Computed values

r2SCAN+rVV10 predicts that ruthenocene on a pristine TiC(100) surface (molecularly adsorbed at 0.82 per nm²) has a shortest nonbonded distance from adsorbate C to surface Ti of 3.13 Å.